DFT results

At the PET-OMAD-S (machine-learned potential) level, zirconium vanadium molybdenum nitride (ZrVMo2N4) (P2/m, #10) (P2/m order with 22% unlike pairs) shows a relative energy taking the P2/m atomic ordering with 44% unlike-species pairs as zero of 18.01 meV atom⁻¹.